Calculated properties

Na<sub>9</sub>Li<sub>4</sub>Fe<sub>3</sub>Zr<sub>3</sub>Ti<sub>5</sub>O<sub>27</sub> (space group P1, #1); HSE06; calculated band gap 3.72 eV
GdIrO<sub>3</sub> (space group Pnma, #62); r2SCAN (remark: the magnetic order is undecided); largest atomic moment 6.83 μB; magnetisation 0.00 T; lead of parallel spins over the best other order -1 meV per magnetic atom
CoPt2IrTe6 (space group P-31m); r2SCAN+rVV10; volume 23.5 Å³ per atom
Fe<sub>9</sub>Si (space group R-3m, #166); r2SCAN; shear modulus 67 GPa; Young's modulus 180 GPa
Ag<sub>2</sub>BiGeO<sub>5</sub> (space group P-3, #147); r2SCAN+rVV10; energy of formation -0.95 eV per atom
FeGa<sub>2</sub>Ru<sub>3</sub>O<sub>12</sub> (space group Cmm2, #35); HSE06; energy of formation -1.23 eV per atom
Ca<sub>4</sub>HfAs<sub>4</sub> (space group Pnma, #62); r2SCAN; volume 26.8 Å³ per atom
LaMnThOsO<sub>7</sub> (space group Imm2, #44); r2SCAN+U; density 8.13 g/cm³; energy above competing phases 104 meV/atom
Mn<sub>2</sub>Fe<sub>3</sub>Ge (space group P6<sub>3</sub>/mmc, #194); r2SCAN; volume 13.2 Å³ per atom
SrIrO4 (space group P2/c); r2SCAN; density 6.75 g/cm³; energy above competing phases 43 meV/atom; cohesive energy 4.97 eV/atom
SrGa<sub>2</sub>GeN<sub>4</sub> (space group P2<sub>1</sub>, #4); r2SCAN; energy of formation -0.64 eV per atom
PdGeS<sub>3</sub> (space group Pbam, #55), start: r²SCAN; G0W0@r2SCAN; least direct gap by G0W0 from r2SCAN 2.62 eV; excess of the least direct gap over the band gap by G0W0 from r2SCAN 0.15 eV